Calculated properties

## the gas-phase dissociative electron attachment e⁻ + WCl2(OH) → WCl(OH) + Cl⁻
B2GP-PLYP-D3(BJ)//ωB97X-D3(BJ) results
remark: not checked against measurements; a ground state's spin is unsure
thermodynamic threshold energy at 0 K: 0.72 eV

## fourth transition state in the aqueous cleavage of the Si-N bond of Si(NH2)2-NH in the ring Si(NH2)2NH(SiH2NH)3 (a cluster model of silicon nitride) by HF, 3 further explicit waters, etchant at 1 mol/L, associative path; at this point: Si-N breaks
ωB97M-V/SMD//B3LYP-D4 results
WBI of the Si–N bond to the leaving group: 0.19
IAO charge on the central Si atom: 1.81 e
IAO charge on the leaving N: -0.99 e

## the gas-phase reaction ZrCl3(hfac) → ZrCl3 + hfac, hfac: hexafluoroacetylacetonato
ωB97M-V//PBE0-D3(BJ) results
remark: not checked against measurements
bond dissociation enthalpy at 298 K: 489.0 kJ mol⁻¹
reaction free energy at 298 K and 1 bar: 427 kJ mol⁻¹
reaction free energy at 500 K and 1 bar: 383 kJ mol⁻¹
reaction free energy at 700 K and 1 bar: 340 kJ mol⁻¹

## clean Al(111), C atom (in C2H6Si; bonded to 3 H and Si; one of 2 alike) of the adsorbed product of the step SiMe3* → SiMe2* + Me* (earlier: SiMe3(NMe2) dissociates at its bond to NMe2), areal coverage of 0.91 per square nanometer
RPBE ΔSCF on r2SCAN+rVV10 geometries results
remark: its lab check passed, but had no case like this; the product may have lower forms
binding energy of the C 1s photoemission line (zero at the Fermi level, calibrated using one measured line): 283.89 eV